Simulation summary

We ran r2SCAN meta-GGA on 3C-SiC (space group F-43m) (remark: doubtful: it includes the strain energy of another functional's geometry) and found that its energy relative to the P63mc structure is 0.19 meV/atom.
When zincblende zinc monosulfide (space group F$\bar{4}$3m) is calculated with r2SCAN+D3(BJ) (remark: doubtful: it includes the strain energy of another functional's geometry), the energy relative to the P63mc structure is -0.32 meV/atom.